Calculated properties

formula, space group, theory, formation energy [eV/atom]
Cs2SnCdBr3Cl3, Pmmm, MACE-MPA-0 (machine-learned potential), -1.49